We ran DFT (r2SCAN) on InRe3N6 (P6322) (elements: metals) and found that its lowest formation energy of an AB + BA antisite defect pair is 6.66 eV.